Simulation summary

When the reaction PH3(g) → PH2* + H* (dissociative adsorption; PH2 goes to the In atom and H to the As atom) at two bonded surface atoms (bare In and bare As) on clean InAs (110) (in-plane supercell area 1.57 nm²) is calculated with r²SCAN+rVV10, the Bader charge of the reacting As atom at the transition state is -0.67 e, the Bader charge of the reacting In atom at the transition state is 0.82 e, the Bader charge of the reacting P atom at the transition state is 0.79 e and the Bader charge of the reacting H atom at the transition state is 0.01 e.